{"compound": "S2SnTe2Zr", "space_group": "P-6m2", "method": "optB88-vdW", "density of states N(E) averaged over approximately EF ± 0.2 eV [states/eV per atom]": 0.339}